| Crystal | System | Functional | Remark | Segregation energy at the most stable site, relative to the most stable site in bulk Mo (negative = bound) [eV] |
|---|---|---|---|---|
| Mg at the Σ11 (332)[1-10] symmetric tilt grain boundary in bcc Mo | 1.07 solute atoms per nm² | r2SCAN | this method missed its lab check | -0.31 |